Calculated properties

## ScCu₂ (I4/mmm, #139)
PBE results
N(E) within ~0.2 eV of EF: 0.391 states/eV per atom
mean magnitude of the group velocity on the Fermi surface: 4.986 10⁵ m/s

## sulfur hexachloride (Im-3m, #229)
rSCAN results
N(E) within ~0.2 eV of EF: 0.796 states/eV per atom

## In (Im-3m), +1% uniaxial strain along [111]
BLYP results
N(E) within ~0.2 eV of EF: 0.529 states/eV per atom
mean magnitude of the group velocity on the Fermi surface: 12.12 10⁵ m/s
strain energy per atom: -0.306 meV/atom
tension-positive uniaxial stress: -0.160 GPa

## Mn₃Pd₃AsP₂ (P-6, #174)
PBEsol results
N(E) within ~0.2 eV of EF: 0.740 states/eV per atom
spin polarization around the Fermi energy: -23.57 %
maximum local spin moment: 3.268 μB